Computed values

Formula, Symmetry, Theory, Calculated band-gap energy [eV]
TaNbP2, Cm, DFT-PBEsol, 0.00